Zn<sub>2</sub>Hg<sub>2</sub>S<sub>3</sub>Se (P3m1); PBEsol; enthalpy of formation -0.43 eV/atom